DFT results

At the HSE06 level, WAl3 (space group Pm-3m) (remark: doubtful: the k-mesh, or the interpolation on it, may be too coarse) shows a density of electronic states g(E) within roughly 0.2 eV on either side of the Fermi level of 0.638 states/eV per atom and a Fermi-surface average of v_F of 4.553 10⁵ m/s.